Simulation summary

DFT (r2SCAN) gives LiBi3O4Cl2 (space group Amm2) an E_form of -1.54 eV/atom.

DFT (r2SCAN) gives Mg2InSbN4 (space group Pmn21) an E_form of -0.45 eV/atom.

r2SCAN+rVV10 gives Cs2Zn3S4 (space group C222, No. 21) an E_form of -1.15 eV/atom.

r2SCAN+U gives FePdF6 (space group C2/m, No. 12) an E_form of -2.01 eV/atom.

DFT (r2SCAN) predicts that SrRu2P2 (space group I4/mmm, No. 139) has an E_form of -1.04 eV/atom.

DFT (r2SCAN) predicts that Rb2PbCl2F4 (space group I4/mmm, No. 139) has an E_form of -2.27 eV/atom.

DFT (PBE) predicts that Sr2GaSbO6 (space group P21/c) has an E_form of -2.18 eV/atom.

r2SCAN+U predicts that MnFe2TiO6 (space group R3, No. 146) has an E_form of -2.24 eV/atom.

hybrid DFT (HSE06) predicts that MgTiN2 (space group R-3m, No. 166) has an E_form of -1.45 eV/atom.

DFT (r2SCAN) predicts that Cs2NaFe(CN)6 (cesium sodium hexacyanoferrate(III)) (space group P2_1/c, No. 14) has an E_form of -0.20 eV/atom.

hybrid DFT (HSE06) predicts that CaCl2 (calcium chloride) (space group Fm-3m, No. 225) has an E_form of -2.52 eV/atom. Measurements on CaCl2 (Pnnm) find a formation enthalpy of -798 kJ/mol, or -2.76 eV/atom (298 K).

DFT (r2SCAN) gives KAuSn (space group P63/mmc) an E_form of -0.24 eV/atom.

r2SCAN+U gives Pb2TiTcO6 (space group Pc) an E_form of -2.06 eV/atom.

DFT (r2SCAN) predicts that CsCdP (space group P-6m2) has an E_form of -0.46 eV/atom.

DFT (PBE) gives K2BaWO5 (space group P4/n, No. 85) an E_form of -2.24 eV/atom.

DFT (r2SCAN) gives NaCuMn3Se4 (space group Cmme, No. 67) an E_form of -0.84 eV/atom.

DFT (r2SCAN) gives KCO2F (potassium fluoroformate) (space group I4_1cd, No. 110) an E_form of -1.93 eV/atom.

DFT (r2SCAN) gives Lu2TiO5 (space group C2/m, No. 12) an E_form of -3.68 eV/atom.

DFT (r2SCAN) gives BaTiFeAs2 (space group Cmme, No. 67) an E_form of -0.90 eV/atom.

hybrid DFT (HSE06) gives Li2BaSi (space group Pmmn, No. 59) an E_form of -0.32 eV/atom.

hybrid DFT (HSE06) predicts that CrTiO3 (space group R3c) has an E_form of -2.70 eV/atom.

DFT (r2SCAN) predicts that K2MgSiS4 (space group C2, No. 5) has an E_form of -1.36 eV/atom.

r2SCAN+rVV10 gives CdTe (cadmium telluride) (space group P4/nmm, No. 129) (without spin polarization) an E_form of -0.41 eV/atom. Experimentally, CdTe (F-43m) has a formation enthalpy of -102.6 kJ/mol (298 K).

r2SCAN+U+rVV10 gives Cs2NbVBr6 (space group P-3m1) an E_form of -1.45 eV/atom.

r2SCAN+U gives Na2MnRuO4 (space group P2/m) an E_form of -1.72 eV/atom.

DFT (PBE) predicts that W3CoB3 (space group Cmcm) has an E_form of -0.45 eV/atom.

r2SCAN+rVV10 gives Rb2AgIrBr6 (space group R-3m, No. 166) an E_form of -1.04 eV/atom.

r2SCAN+rVV10 predicts that HgHfF6 (space group R-3) has an E_form of -3.12 eV/atom.

r2SCAN+rVV10 gives ZrTiF6 (space group R-3) an E_form of -3.71 eV/atom.

optB88-vdW gives BeIn2Te4 (space group I-4, No. 82) an E_form of -0.33 eV/atom.

DFT (r2SCAN) predicts that AgAl3As2Se2 (space group P-4m2, No. 115) has an E_form of -0.67 eV/atom.

r2SCAN+U predicts that LiCoFe4O8 (space group F-43m, No. 216) has an E_form of -1.62 eV/atom.